Simulation summary

[r2SCAN] Pb1 Sb2 Te4, freestanding sheet: mean electron effective mass = 0.11 electron masses
[vdW-DF-C09] monoclinic potassium hexabromostannate, (001) in-plane biaxial strain of -0.5%: mean electron effective mass = 0.62 electron masses
[PBEsol] ordered GeS0.5Te0.5 (space group Cm): mean electron effective mass = 0.15 electron masses
[PBE] O9 Sn1 Sr3 Ti2 (space group P4/mmm): mean electron effective mass = 0.64 electron masses